Simulation summary

With GGA-PBEsol, we obtain for CuO (P4_2/mmc) a lowest optical phonon frequency at Γ (imaginary shown as negative) of 175.6 cm^-1. Calculations on Rh2SrSiAs (I4mm) with PET-OMAD-S (machine-learned potential) yield a lowest optical phonon frequency at Γ (imaginary shown as negative) of 134.6 cm^-1.